Simulation summary

formula & case & functional & remark & BE(Sn 3d5/2) relative to E_vac of the surface prior to adsorption (single-line experimental calibration) [eV] \\
\hline
hydroxylated (0001) surface of wurtzite ZnO with 5.6 bridging OH groups per nm² & Sn atom (in C4H13N2OSn; bonded to 2 N and O, and to 2 O of the surface) of the adsorbed product of the step O-Sn(NMe2)3* + H2O → O-Sn(NMe2)2(OH)* + HNMe2 (earlier: Sn(NMe2)4 binds at O-H and loses NMe2 as HNMe2), adsorption density 0.92 nm⁻² & PBEsol ΔSCF on r2SCAN+rVV10 geometries & its lab check passed, but had no case like this; the slab has an unscreened polarization field; the slab's own field lowers the top's lines by roughly 0.2 eV against the substrate's; its calibration, in a metal, may not carry over; the product may have lower forms & 489.15 \\